Computed values

crystal & space group & system & theory & remark & result \\
\hline
nickel aluminum germanide Ni15Al4Ge & P4/mmm, no. 123 & +1.5% shear strain between [110] and [001] & DFT (PBEsol) & doubtful & DOS within ~0.4 eV of EF 0.858 states/eV per atom \\
W3NbSe2Te6 & Pm, no. 6 & - & optB88-vdW & - & DOS within ~0.4 eV of EF 0.354 states/eV per atom \\
Sn4Ge3Si5 & Cm & +2% biaxial strain in the (010) plane, other dimensions held & DFT (r2SCAN) & - & DOS within ~0.4 eV of EF 0.042 states/eV per atom \\
NbWCr2N2 & P4/nmm & P4/nmm order with 50% unlike pairs & DFT (PBE) & - & DOS within ~0.4 eV of EF 0.445 states/eV per atom \\
ordered Ta0.5Nb0.5Co2 & P-6m2, no. 187 & - & DFT (PBE) & - & DOS within ~0.4 eV of EF 1.435 states/eV per atom; degree of spin polarisation around EF -0.99 %; largest on-site spin moment 0.059 μ_B \\
hafnium zirconium nitride HfZr2N3 & P-3m1, no. 164 & - & DFT (r2SCAN) & - & DOS within ~0.4 eV of EF 0.294 states/eV per atom \\
tungsten manganese silicide W2Mn3Si & P6_3/mmc, no. 194 & -3.6% uniaxial strain along [0001] & AM05 & - & DOS within ~0.4 eV of EF 1.115 states/eV per atom; degree of spin polarisation around EF 21.90 %; largest on-site spin moment 1.093 μ_B \\
Mn3Co6Ga2Ge & P-3m1 & -3% uniaxial strain along [11-20] & DFT (PBE) & doubtful & DOS within ~0.4 eV of EF 0.533 states/eV per atom; degree of spin polarisation around EF 62.11 % \\